DFT results

* the reaction SiHI2* → SiHI* + I* on Si-terminated NbSi2(10-12): harmonic transition-state theory on r2SCAN+rVV10//rev-vdW-DF2 (remark: the same calculation in rev-vdW-DF2 missed its lab check on barriers; no saddle, as the path falls straight to the products) log10 of the forward rate constant in s⁻¹ at 200 °C 12.7, log10 of the forward rate constant in s⁻¹ at 300 °C 12.6, log10 of the forward rate constant in s⁻¹ at 400 °C 12.5, lg(k_rev/s⁻¹) at 300 °C, site-normalised, unit coverages 4.4
* reaction SiC* → C* + Si* on Si-terminated PtSi(011) (axes b < a < c): harmonic transition-state theory on RPBE//rev-vdW-DF2 log10 of the forward rate constant in s⁻¹ at 200 °C 1.8, log10 of the forward rate constant in s⁻¹ at 300 °C 3.9, log10 of the forward rate constant in s⁻¹ at 400 °C 5.3, lg(k_rev/s⁻¹) at 300 °C, site-normalised, unit coverages 8.9
* the reaction SiI2N(C(CH3)(NCH3))(CH3)* → Me-amd* + SiI2* on Si-terminated CoSi2(111), Me-amd: N,N'-dimethylacetamidinate: harmonic transition-state theory on rev-vdW-DF2 (remark: this method missed its lab check on barriers) log10 of the forward rate constant in s⁻¹ at 200 °C 5.6, log10 of the forward rate constant in s⁻¹ at 300 °C 6.8, log10 of the forward rate constant in s⁻¹ at 400 °C 7.6, lg(k_rev/s⁻¹) at 300 °C, site-normalised, unit coverages 8.0
* the reaction PhEt* + O* → cyclo[C(CHCH3)CHCHCHCHCH]* + OH* on Mo(111), PhEt: ethylbenzene: harmonic transition-state theory on rev-vdW-DF2 (remark: this method missed its lab check on barriers) 200 °C forward rate constant per site at unit coverages, log10(k/s⁻¹) 6.5, 300 °C forward rate constant per site at unit coverages, log10(k/s⁻¹) 7.6, 400 °C forward rate constant per site at unit coverages, log10(k/s⁻¹) 8.4, lg(k_rev/s⁻¹) at 300 °C, site-normalised, unit coverages 9.2
* reaction TiNF* + H* → TiN* + HF* on N/Ti-terminated TiN(100): harmonic transition-state theory on RPBE//rev-vdW-DF2 (remark: freeing the products takes more than this barrier; a reactant or product has no intact minimum) 200 °C forward rate constant per site at unit coverages, log10(k/s⁻¹) -7.1, 300 °C forward rate constant per site at unit coverages, log10(k/s⁻¹) -3.6, 400 °C forward rate constant per site at unit coverages, log10(k/s⁻¹) -1.1
* decomposition of chemisorbed or physisorbed CH₃CH₂CH₂CH₂ to surface-bound CH₃CH₂CH₂CH and H on Co/Si-terminated CoSi(100): harmonic transition-state theory on RPBE//rev-vdW-DF2 log10 of the forward rate constant in s⁻¹ at 200 °C 7.0, log10 of the forward rate constant in s⁻¹ at 300 °C 8.0, log10 of the forward rate constant in s⁻¹ at 400 °C 8.7, lg(k_rev/s⁻¹) at 300 °C, site-normalised, unit coverages 10.7
* elementary step P2* → 2 P* on RhAl(110) with mixed Al/Rh termination: harmonic transition-state theory on RPBE//rev-vdW-DF2 (remark: an adsorbate's atoms are at most weakly bonded to each other) log10 of the forward rate constant in s⁻¹ at 200 °C 3.5, log10 of the forward rate constant in s⁻¹ at 300 °C 5.1, log10 of the forward rate constant in s⁻¹ at 400 °C 6.2
* the reaction CH3C(CH3)O* → CH3CCH3* + O* on W(110): harmonic transition-state theory on r2SCAN+rVV10//rev-vdW-DF2 (remark: the same calculation in rev-vdW-DF2 missed its lab check on barriers) log10 of the forward rate constant in s⁻¹ at 200 °C 11.3, log10 of the forward rate constant in s⁻¹ at 300 °C 11.7, log10 of the forward rate constant in s⁻¹ at 400 °C 11.9, lg(k_rev/s⁻¹) at 300 °C, site-normalised, unit coverages -2.0, log10 of the reactive sticking coefficient at 300 °C 0.0